Computed values

## low-density non-crystalline InGaZnO4 (mass density 4.75 g/cm³), O atom (bonded to 2 Ga and 1 Zn; to 1 In, 1 Ga and 1 Zn without the defect; 2.14 Å from the defect) at an O vacancy (charge +2; the missing O was bonded to 2 In, 1 Ga and 1 Zn; nearest metals Ga at 2.1 Å, In at 2.2 Å, In at 2.7 Å, Zn at 2.9 Å and Ga at 3.1 Å)
r2SCAN results
remark: not checked against measurements; a learned potential made the glass; includes a lasting rearrangement of the glass; without the cell's charged background, about 0.2 eV higher per unit of positive charge; with the core hole its sign may differ
O 1s BE shift (initial state only) vs. mean O BE of the defect-free film: 0.13 eV
initial-state ΔBE(O 1s) vs. the same atom without the defect: 0.55 eV

## In-Ga-Zn oxide (amorphous, 3:1:2 metal atomic ratio), O atom (bonded to 3 In and 1 Zn; 3.57 Å from the defect) at interstitial H (charge -1; as a hydroxyl; nearest metals Zn at 2.2 Å, In at 2.4 Å, In at 2.6 Å, In at 2.7 Å and Ga at 3.0 Å)
r2SCAN results
remark: not checked against measurements; a learned potential made the glass; metals trap two of the electrons, and in HSE06 such forms are almost never as stable as charge +1; without the cell's charged background, about 0.2 eV higher per unit of positive charge; with the core hole its sign may differ
O 1s BE shift (initial state only) vs. mean O BE of the defect-free film: 0.20 eV
initial-state ΔBE(O 1s) vs. the same atom without the defect: 0.06 eV

## amorphous In-Ga-Zn oxide (In:Ga:Zn = 2:1:2), O atom (bonded to 3 In and 1 Zn; 2.68 Å from the defect) at an O vacancy holding one H (charge -1; as H on metal; the missing O was bonded to 2 In and 2 Zn; nearest metals Zn at 2.0 Å, In at 2.1 Å, In at 2.3 Å, Zn at 2.4 Å and Ga at 2.7 Å)
r2SCAN results
remark: not checked against measurements; a learned potential made the glass; it may ionize in a larger cell; metals trap two of the electrons, and in HSE06 such forms are almost never as stable as charge +1; without the cell's charged background, about 0.2 eV higher per unit of positive charge; with the core hole its sign may differ
O 1s BE shift (initial state only) vs. mean O BE of the defect-free film: 0.42 eV
initial-state ΔBE(O 1s) vs. the same atom without the defect: 0.22 eV

## non-crystalline Ga-Zn oxide of metal composition Ga:Zn = 1:1, O atom (bonded to 3 Ga; 3.58 Å from the defect) at interstitial H (charge +1; as a hydroxyl; nearest metals Ga at 2.4 Å, Ga at 2.4 Å, Ga at 2.9 Å, Ga at 3.1 Å and Ga at 3.7 Å)
r2SCAN results
remark: not checked against measurements; a learned potential made the glass; without the cell's charged background, about 0.2 eV higher per unit of positive charge; with the core hole its sign may differ
O 1s BE shift (initial state only) vs. mean O BE of the defect-free film: 0.33 eV
initial-state ΔBE(O 1s) vs. the same atom without the defect: 0.08 eV

## amorphous In-Ga oxide (In:Ga = 1:1), O atom (bonded to 2 In and 1 Ga; 3.71 Å from the defect) at interstitial H (charge -1; as a hydroxyl; nearest metals Ga at 2.4 Å, Ga at 2.5 Å, Ga at 2.5 Å, Ga at 2.8 Å and In at 2.9 Å)
r2SCAN results
remark: not checked against measurements; a learned potential made the glass; it may ionize in a larger cell; metals trap two of the electrons, and in HSE06 such forms are almost never as stable as charge +1; includes a lasting rearrangement of the glass; without the cell's charged background, about 0.2 eV higher per unit of positive charge; with the core hole its sign may differ
O 1s BE shift (initial state only) vs. mean O BE of the defect-free film: -0.27 eV
initial-state ΔBE(O 1s) vs. the same atom without the defect: 0.14 eV

## In-Ga-Zn oxide (amorphous, 2:1:1 metal atomic ratio), O atom (bonded to 2 In, 2 Ga and 1 Zn; 4.00 Å from the defect) at interstitial H (charge -1; as a hydroxyl; nearest metals Ga at 2.4 Å, Ga at 2.7 Å, In at 2.7 Å, Ga at 2.8 Å and Ga at 3.1 Å)
r2SCAN results
remark: not checked against measurements; a learned potential made the glass; the structure isn't a minimum in HSE06; it may ionize in a larger cell; metals trap two of the electrons, and in HSE06 such forms are almost never as stable as charge +1; without the cell's charged background, about 0.2 eV higher per unit of positive charge; with the core hole its sign may differ
O 1s BE shift (initial state only) vs. mean O BE of the defect-free film: -0.11 eV
initial-state ΔBE(O 1s) vs. the same atom without the defect: -0.14 eV

## amorphous In-Zn oxide (In:Zn = 1:3), O atom (neighbours Zn at 2.04 Å (which has 4 O), Zn at 2.04 Å (5 O), In at 2.14 Å (6 O), In at 2.16 Å (6 O)), defect-free, quenched sample 3
r2SCAN results
remark: not checked against measurements; a learned potential made the glass
O 1s BE shift (initial state only) vs. mean O BE of the defect-free film: -0.12 eV

## amorphous In-Ga-Zn oxide (In:Ga:Zn = 1:4:1), O atom (bonded to 2 In and 2 Ga; 3.34 Å from the defect) at interstitial H (charge +1; as a hydroxyl; nearest metals Ga at 2.5 Å, Ga at 2.5 Å, Ga at 2.7 Å, Ga at 2.7 Å and Ga at 2.8 Å)
r2SCAN results
remark: not checked against measurements; a learned potential made the glass; without the cell's charged background, about 0.2 eV higher per unit of positive charge; with the core hole its sign may differ
O 1s BE shift (initial state only) vs. mean O BE of the defect-free film: -0.11 eV
initial-state ΔBE(O 1s) vs. the same atom without the defect: 0.14 eV

## amorphous In-Ga-Zn oxide (In:Ga:Zn = 2:2:1), O atom (bonded to 2 In and 1 Zn; 3.73 Å from the defect) at interstitial H (charge -1; as a hydroxyl; nearest metals Ga at 2.3 Å, Ga at 2.8 Å, In at 2.9 Å, Zn at 2.9 Å and In at 3.3 Å)
r2SCAN results
remark: not checked against measurements; a learned potential made the glass; metals trap two of the electrons, and in HSE06 such forms are almost never as stable as charge +1; includes a lasting rearrangement of the glass; without the cell's charged background, about 0.2 eV higher per unit of positive charge; with the core hole its sign may differ
O 1s BE shift (initial state only) vs. mean O BE of the defect-free film: -0.54 eV
initial-state ΔBE(O 1s) vs. the same atom without the defect: 0.12 eV

## amorphous In-Ga oxide (In:Ga = 3:1), O atom (bonded to 2 In and 1 Ga; to 3 In and 1 Ga without the defect; 3.62 Å from the defect) at interstitial H (charge -1; as H on metal; nearest metals In at 1.8 Å, In at 2.1 Å, In at 3.1 Å, In at 3.5 Å and In at 3.7 Å)
r2SCAN results
remark: not checked against measurements; a learned potential made the glass; usually not the lowest form at this charge; without the cell's charged background, about 0.2 eV higher per unit of positive charge; with the core hole its sign may differ
O 1s BE shift (initial state only) vs. mean O BE of the defect-free film: -0.59 eV
initial-state ΔBE(O 1s) vs. the same atom without the defect: -0.26 eV

## In-Ga-Zn oxide (amorphous, 10:1:1 metal atomic ratio), O atom (of a hydroxyl; neighbours In at 2.24 Å (which has 6 O), In at 2.40 Å (6 O), In at 2.44 Å (6 O); H at 0.967 Å; 0.97 Å from the defect) at an O vacancy holding two H (charge +2; as one H on metal and a hydroxyl; the missing O was bonded to 4 In; nearest metals In at 2.1 Å, In at 2.2 Å, In at 2.3 Å, In at 2.3 Å and In at 3.4 Å)
r2SCAN results
remark: not checked against measurements; a learned potential made the glass; without the cell's charged background, about 0.2 eV higher per unit of positive charge; with the core hole its sign may differ
O 1s BE shift (initial state only) vs. mean O BE of the defect-free film: 0.92 eV
initial-state ΔBE(O 1s) vs. the same atom without the defect: 1.64 eV

## non-crystalline In-Zn oxide of metal composition In:Zn = 1:2, O atom (neighbours Zn at 2.04 Å (which has 4 O), Zn at 2.08 Å (4 O), In at 2.19 Å (4 O), In at 2.20 Å (6 O); 2.49 Å from the defect) at an O vacancy (charge +2; the missing O was bonded to 4 In; nearest metals In at 2.4 Å, In at 2.4 Å, In at 2.5 Å, In at 2.7 Å and Zn at 3.0 Å)
r2SCAN results
remark: not checked against measurements; a learned potential made the glass; the structure isn't a minimum in HSE06; without the cell's charged background, about 0.2 eV higher per unit of positive charge; with the core hole its sign may differ
O 1s BE shift (initial state only) vs. mean O BE of the defect-free film: 0.40 eV
initial-state ΔBE(O 1s) vs. the same atom without the defect: 0.36 eV

## amorphous Ga2O3 (a-Ga2O3), O atom (bonded to 3 Ga; 3.56 Å from the defect) at interstitial H (charge +1; as a hydroxyl; nearest metals Ga at 2.4 Å, Ga at 2.5 Å, Ga at 2.6 Å, Ga at 2.6 Å and Ga at 2.7 Å)
r2SCAN results
remark: not checked against measurements; a learned potential made the glass; without the cell's charged background, about 0.2 eV higher per unit of positive charge; with the core hole its sign may differ
O 1s BE shift (initial state only) vs. mean O BE of the defect-free film: -0.58 eV
initial-state ΔBE(O 1s) vs. the same atom without the defect: 0.13 eV

## non-crystalline Ga-Zn oxide of metal composition Ga:Zn = 5:1, O atom (bonded to 3 Ga; 2.83 Å from the defect) at an O vacancy holding one H (charge -1; as H on metal; the missing O was bonded to 3 Ga; nearest metals Ga at 1.6 Å, Ga at 1.8 Å, Ga at 2.1 Å, Ga at 3.4 Å and Ga at 3.4 Å)
r2SCAN results
remark: not checked against measurements; a learned potential made the glass; metals trap two of the electrons, and in HSE06 such forms are almost never as stable as charge +1; without the cell's charged background, about 0.2 eV higher per unit of positive charge; with the core hole its sign may differ
O 1s BE shift (initial state only) vs. mean O BE of the defect-free film: -0.46 eV
initial-state ΔBE(O 1s) vs. the same atom without the defect: -0.02 eV

## amorphous In2O3, O atom (bonded to 4 In; 3.35 Å from the defect) at interstitial H (charge +1; as a hydroxyl; nearest metals In at 2.6 Å, In at 2.6 Å, In at 2.6 Å, In at 3.1 Å and In at 3.5 Å)
r2SCAN results
remark: not checked against measurements; a learned potential made the glass; without the cell's charged background, about 0.2 eV higher per unit of positive charge; with the core hole its sign may differ
O 1s BE shift (initial state only) vs. mean O BE of the defect-free film: 0.08 eV
initial-state ΔBE(O 1s) vs. the same atom without the defect: -0.02 eV

## non-crystalline Ga-Zn oxide of metal composition Ga:Zn = 1:5, O atom (bonded to 1 Ga and 2 Zn; 3.45 Å from the defect) at an O vacancy holding one H (charge +1; as H on metal; the missing O was bonded to 4 Zn; nearest metals Zn at 1.7 Å, Zn at 2.1 Å, Zn at 2.7 Å, Zn at 2.7 Å and Ga at 3.2 Å)
r2SCAN results
remark: not checked against measurements; a learned potential made the glass; without the cell's charged background, about 0.2 eV higher per unit of positive charge; with the core hole its sign may differ
O 1s BE shift (initial state only) vs. mean O BE of the defect-free film: -0.21 eV
initial-state ΔBE(O 1s) vs. the same atom without the defect: -0.18 eV

## In-Ga-Zn oxide (amorphous, 1:3:6 metal atomic ratio), O atom (bonded to 1 Ga and 3 Zn; to 1 Ga and 2 Zn without the defect; 2.94 Å from the defect) at an O vacancy holding two H (charge +2; as one H on metal and a hydroxyl; the missing O was bonded to 1 Ga and 3 Zn; nearest metals Ga at 1.7 Å, Zn at 2.0 Å, Zn at 2.1 Å, Zn at 2.4 Å and Ga at 3.3 Å)
r2SCAN results
remark: not checked against measurements; a learned potential made the glass; includes a lasting rearrangement of the glass; without the cell's charged background, about 0.2 eV higher per unit of positive charge; with the core hole its sign may differ
O 1s BE shift (initial state only) vs. mean O BE of the defect-free film: 0.24 eV
initial-state ΔBE(O 1s) vs. the same atom without the defect: 0.96 eV

## non-crystalline In-Ga oxide of metal composition In:Ga = 1:5, O atom (bonded to 1 In and 2 Ga; 2.46 Å from the defect) at an O vacancy holding two H (charge +2; as one H on metal and a hydroxyl; the missing O was bonded to 1 In and 3 Ga; nearest metals Ga at 1.9 Å, Ga at 2.2 Å, Ga at 2.3 Å, In at 2.5 Å and Ga at 3.6 Å)
r2SCAN results
remark: not checked against measurements; a learned potential made the glass; without the cell's charged background, about 0.2 eV higher per unit of positive charge; with the core hole its sign may differ
O 1s BE shift (initial state only) vs. mean O BE of the defect-free film: 0.75 eV
initial-state ΔBE(O 1s) vs. the same atom without the defect: 0.51 eV

## amorphous In-Ga-Zn oxide (In:Ga:Zn = 2:3:1), O atom (bonded to 1 In, 1 Ga and 2 Zn; 2.84 Å from the defect) at an O vacancy (charge +2; the missing O was bonded to 1 In and 2 Ga; nearest metals In at 2.2 Å, Ga at 2.2 Å, Ga at 2.3 Å, In at 3.4 Å and Zn at 3.4 Å)
r2SCAN results
remark: not checked against measurements; a learned potential made the glass; without the cell's charged background, about 0.2 eV higher per unit of positive charge; with the core hole its sign may differ
O 1s BE shift (initial state only) vs. mean O BE of the defect-free film: 0.49 eV
initial-state ΔBE(O 1s) vs. the same atom without the defect: 0.34 eV

## In-Ga-Zn oxide (amorphous, 1:1:2 metal atomic ratio), O atom (bonded to 1 In and 3 Zn; 3.20 Å from the defect) at an O vacancy holding one H (charge +1; as H on metal; the missing O was bonded to 1 Ga and 2 Zn; nearest metals Ga at 1.8 Å, Zn at 2.0 Å, Zn at 2.5 Å, Zn at 3.5 Å and Zn at 3.7 Å)
r2SCAN results
remark: not checked against measurements; a learned potential made the glass; without the cell's charged background, about 0.2 eV higher per unit of positive charge; with the core hole its sign may differ
O 1s BE shift (initial state only) vs. mean O BE of the defect-free film: 0.29 eV
initial-state ΔBE(O 1s) vs. the same atom without the defect: 0.41 eV

## amorphous In-Zn oxide (In:Zn = 1:1), O atom (bonded to 1 In and 3 Zn; 2.89 Å from the defect) at interstitial H (charge +1; as a hydroxyl; nearest metals Zn at 2.5 Å, Zn at 2.5 Å, In at 2.8 Å, In at 2.9 Å and In at 3.1 Å)
r2SCAN results
remark: not checked against measurements; a learned potential made the glass; without the cell's charged background, about 0.2 eV higher per unit of positive charge; with the core hole its sign may differ
O 1s BE shift (initial state only) vs. mean O BE of the defect-free film: 0.20 eV
initial-state ΔBE(O 1s) vs. the same atom without the defect: 0.19 eV

## amorphous In-Ga-Zn oxide (In:Ga:Zn = 4:2:3), O atom (bonded to 1 In and 2 Zn; to 1 In, 1 Ga and 2 Zn without the defect; 3.22 Å from the defect) at interstitial H (charge -1; as a hydroxyl; nearest metals Zn at 2.3 Å, Ga at 2.5 Å, Zn at 2.6 Å, In at 2.8 Å and Zn at 2.9 Å)
r2SCAN results
remark: not checked against measurements; a learned potential made the glass; it may ionize in a larger cell; metals trap two of the electrons, and in HSE06 such forms are almost never as stable as charge +1; includes a lasting rearrangement of the glass; without the cell's charged background, about 0.2 eV higher per unit of positive charge; with the core hole its sign may differ
O 1s BE shift (initial state only) vs. mean O BE of the defect-free film: -0.64 eV
initial-state ΔBE(O 1s) vs. the same atom without the defect: -0.33 eV

## non-crystalline In-Zn oxide of metal composition In:Zn = 2:1, O atom (bonded to 4 In; 3.27 Å from the defect) at interstitial H (charge +1; as a hydroxyl; nearest metals Zn at 2.7 Å, In at 2.7 Å, In at 2.9 Å, Zn at 3.0 Å and In at 3.2 Å)
r2SCAN results
remark: not checked against measurements; a learned potential made the glass; without the cell's charged background, about 0.2 eV higher per unit of positive charge; with the core hole its sign may differ
O 1s BE shift (initial state only) vs. mean O BE of the defect-free film: 0.30 eV
initial-state ΔBE(O 1s) vs. the same atom without the defect: 0.03 eV

## HfO2/SiO2 on Si(001) (model 2), model's only O atom bonded to two Si and one Hf in the amorphous SiO2 on the channel's upper face in a stack
PBEsol on HSE06 geometries results
remark: atoms' shifts narrowly missed their lab check; one small model of the interface
initial-state O 1s binding-energy shift (relative to the mean line inside the amorphous SiO2 on the channel's upper face): 0.92 eV

## In-Ga-Zn oxide (amorphous, 5:1:6 metal atomic ratio), O atom (bonded to 2 In and 2 Zn; 2.74 Å from the defect) at interstitial H (charge -1; as a hydroxyl; nearest metals Zn at 2.3 Å, Zn at 2.4 Å, In at 2.7 Å, In at 2.7 Å and In at 3.1 Å)
r2SCAN results
remark: not checked against measurements; a learned potential made the glass; metals trap two of the electrons, and in HSE06 such forms are almost never as stable as charge +1; includes a lasting rearrangement of the glass; without the cell's charged background, about 0.2 eV higher per unit of positive charge; with the core hole its sign may differ
O 1s BE shift (initial state only) vs. mean O BE of the defect-free film: 0.23 eV
initial-state ΔBE(O 1s) vs. the same atom without the defect: 0.12 eV